Calculated properties

When W on Hf's site next to interstitial O in monoclinic HfO2 (space group P21/c) (charge +1, spin 1/2, about C1 symmetry, nucleus: O with 3 Hf at 2.05 to 2.11 Å, 4.35 Å from the atom with the most spin) is calculated with r²SCAN on HSE06 geometries (remark: this charge is never the stable one; in a test radical the isotropic part was over 25% off the all-electron value), the isotropic ¹⁷O hyperfine constant A_iso is -6.60 MHz and the ¹⁷O dipolar hyperfine coupling T (A∥ = a_iso + 2T) is -3.64 MHz.
When a N atom occupying an O lattice site neighboring a Hf atom occupying a Zr lattice site (N_O–Hf_Zr) in monoclinic zirconia (space group P2_1/c) (charge 0, spin 1/2, on the O site with 3 Zr at a mean 2.09 Å, about C1 symmetry, nucleus: O with 3 Zr at 2.17 to 2.27 Å and 1 Hf at 2.24 Å, 2.96 Å from the atom with the most spin) is calculated with PBEsol on HSE06 geometries (remark: this charge is never the stable one), the isotropic ¹⁷O hyperfine constant A_iso is -3.83 MHz, the ¹⁷O dipolar hyperfine coupling T (A∥ = a_iso + 2T) is -2.78 MHz, the oxygen-17 quadrupole coupling constant (QCC) is -0.88 MHz and the ∫(ρ↑ − ρ↓) dV over the atom's Voronoi cell is 0.018 electrons.
We ran DD-PBE0 on HSE06 geometries on a Ru atom occupying an Al lattice site (Ru_Al) in alpha-alumina (space group R-3c) (charge -2, spin 1/2, about C1 symmetry, nucleus: O with 4 Al at 1.84 to 2.02 Å, 4.77 Å from the atom with the most spin) (remark: this charge is never the stable one) and found that its isotropic ¹⁷O hyperfine constant A_iso is -5.12 MHz, its ¹⁷O dipolar hyperfine coupling T (A∥ = a_iso + 2T) is -0.67 MHz, its oxygen-17 quadrupole coupling constant (QCC) is 3.49 MHz and its ∫(ρ↑ − ρ↓) dV over the atom's Voronoi cell is 0.004 electrons.
We ran r²SCAN on HSE06 geometries on a W atom occupying a Hf lattice site neighboring a F atom occupying an O lattice site (W_Hf–F_O) in ordered Hf0.5Zr0.5O2 (space group Pc) (polar orthorhombic phase, Hf and Zr in alternate (001) planes, charge 0, spin 3/2, on the O site with 2 Hf and 1 Zr at a mean 2.11 Å, about C1 symmetry, nucleus: O with 2 Zr at 2.01 to 2.14 Å and 1 W at 2.06 Å, 2.06 Å from the atom with the most spin) (remark: in a test radical the isotropic part was over 25% off the all-electron value) and found that its isotropic ¹⁷O hyperfine constant A_iso is -4.91 MHz and its ¹⁷O dipolar hyperfine coupling T (A∥ = a_iso + 2T) is 1.91 MHz.